Calculations on Th2HfZr3Se6S6 [P1] with the single-layer tool (HSE06, on r2SCAN+rVV10's structure) yield a HSE06 band gap of the free-standing monolayer of 2.24 eV.